We ran GGA-PBEsol on substitutional Ru on Al sites at the (101)[010] symmetric tilt grain boundary of θ-phase CuAl2 (areal solute density 1/0.92 nm⁻²) (remark: not checked against measurements; a lower structure of the clean boundary exists) and found that its Rice-Wang change in the work of separation per solute atom (negative if embrittling) (solute left where the cleavage finds it) is 0.73 eV.